Calculated properties

Compound; Case; Method; Remark; Result
low-density non-crystalline InGaZnO₄ (mass density 4.75 g/cm³); "In atom (bonded to 6 O; 2.65 Å from the defect) at interstitial H (charge +1; as a hydroxyl; nearest metals Zn at 2.6 Å, In at 2.6 Å, In at 2.7 Å, Ga at 3.3 Å and Ga at 3.6 Å)"; r²SCAN; "such values missed their lab check, which had only other elements; a learned potential made the glass; includes a lasting rearrangement of the glass"; "C_Q(¹¹⁵In) -147 MHz; asymmetry ηQ of the quadrupole coupling tensor 0.81"
non-crystalline In–Ga–Zn oxide with [In]:[Ga]:[Zn] = 3:1:2; "In atom (bonded to 6 O; to 5 O without the defect; 1.86 Å from the defect) at an O vacancy (charge +2; the missing O was bonded to 3 In and 1 Zn; nearest metals Zn at 1.9 Å, In at 1.9 Å, In at 2.6 Å, In at 2.9 Å and In at 3.0 Å)"; r²SCAN; "such values missed their lab check, which had only other elements; a learned potential made the glass"; "C_Q(¹¹⁵In) 182 MHz; asymmetry ηQ of the quadrupole coupling tensor 0.67"
non-crystalline In–Ga–Zn oxide with [In]:[Ga]:[Zn] = 5:1:6; In atom (bonded to 5 O at 2.05 to 2.28 Å), defect-free, melt-quenched sample 3; LAK on r²SCAN geometries; "such values missed their lab check, which had only other elements; a learned potential made the glass"; C_Q(¹¹⁵In) 127 MHz
amorphous In-Ga oxide (In:Ga = 2:1); "In atom (bonded to 6 O; 3.53 Å from the defect) at an O vacancy holding one H (charge -1; as H on metal; the missing O was bonded to 2 In and 1 Ga; nearest metals In at 1.4 Å, In at 1.9 Å, Ga at 2.2 Å, In at 3.4 Å and In at 3.4 Å)"; HSE06 on r²SCAN geometries; "such values missed their lab check, which had only other elements; a learned potential made the glass; metals trap two of the electrons, and in HSE06 such forms are almost never as stable as charge +1"; C_Q(¹¹⁵In) -94 MHz
non-crystalline In–Ga–Zn oxide with [In]:[Ga]:[Zn] = 10:1:1; "In atom (bonded to 5 O; 2.83 Å from the defect) at interstitial H (charge +1; as a hydroxyl; nearest metals Zn at 2.4 Å, In at 2.6 Å, Ga at 2.6 Å, In at 2.7 Å and In at 2.8 Å)"; HSE06 on r²SCAN geometries; "such values missed their lab check, which had only other elements; a learned potential made the glass"; C_Q(¹¹⁵In) 301 MHz
non-crystalline In–Ga–Zn oxide with [In]:[Ga]:[Zn] = 4:1:1; "In atom (bonded to 5 O; to 4 O without the defect; 3.73 Å from the defect) at an O vacancy holding one H (charge +1; as H on metal; the missing O was bonded to 4 In; nearest metals In at 2.0 Å, In at 2.1 Å, In at 2.2 Å, In at 2.8 Å and In at 3.7 Å)"; r²SCAN; "such values missed their lab check, which had only other elements; a learned potential made the glass"; "C_Q(¹¹⁵In) 208 MHz; asymmetry ηQ of the quadrupole coupling tensor 0.84"
In₂O₃ in the amorphous state; "In atom (bonded to 6 O; to 5 O without the defect; 3.59 Å from the defect) at an O vacancy (charge 0; the missing O was bonded to 4 In; nearest metals In at 1.6 Å, In at 1.8 Å, In at 2.2 Å, In at 2.5 Å and In at 3.6 Å)"; HSE06 on r²SCAN geometries; "such values missed their lab check, which had only other elements; a learned potential made the glass"; C_Q(¹¹⁵In) 131 MHz
non-crystalline In–Ga–Zn oxide with [In]:[Ga]:[Zn] = 1:2:1; "In atom (with a share of the trapped electrons; neighbours O at 2.07, 2.15 and 2.27 Å; nearest metal Ga at 2.70 Å; 2.58 Å from the defect) at interstitial H (charge -1; as a hydroxyl; nearest metals In at 2.6 Å, Ga at 2.6 Å, In at 2.6 Å, Ga at 2.9 Å and Ga at 3.3 Å)"; r²SCAN; "such values missed their lab check, which had only other elements; a learned potential made the glass; metals trap two of the electrons, and in HSE06 such forms are almost never as stable as charge +1; includes a lasting rearrangement of the glass"; "C_Q(¹¹⁵In) -451 MHz; asymmetry ηQ of the quadrupole coupling tensor 0.49"
amorphous indium zinc oxide with an atomic In:Zn ratio of 1:1; "In atom (bonded to 6 O; 3.26 Å from the defect) at interstitial H (charge -1; as H on metal; nearest metals Zn at 1.7 Å, In at 1.8 Å, In at 3.1 Å, Zn at 3.1 Å and In at 3.3 Å)"; r²SCAN; "such values missed their lab check, which had only other elements; a learned potential made the glass; usually not the lowest form at this charge; includes a lasting rearrangement of the glass"; "C_Q(¹¹⁵In) -182 MHz; asymmetry ηQ of the quadrupole coupling tensor 0.81"
non-crystalline In–Ga–Zn oxide with [In]:[Ga]:[Zn] = 2:1:1; "In atom (bonded to 5 O; 2.59 Å from the defect) at interstitial H (charge +1; as a hydroxyl; nearest metals Zn at 2.6 Å, In at 2.6 Å, In at 2.6 Å, Zn at 3.0 Å and Ga at 3.0 Å)"; HSE06 on r²SCAN geometries; "such values missed their lab check, which had only other elements; a learned potential made the glass; the sign means little, as η is near 1"; C_Q(¹¹⁵In) -138 MHz